Simulation summary

RbSnAs (R3m) / r2SCAN / volume 33.9 Å³ per atom
intermetallic TiV (Imma, #74) / rVV10 / volume 15.4 Å³ per atom